Nb5Si3P (P63/mcm) by r2SCAN -> E_form -0.7 eV/atom
tetragonal Cs3KRa4Bi4Te4O24 (No. 111) by PBEsol -> E_form -1.7 eV/atom
orthorhombic Re9Al8Si10 (No. 25) by r2SCAN -> E_form -0.5 eV/atom
tetragonal KIrPtSi2 (No. 119) by r2SCAN -> E_form -0.6 eV/atom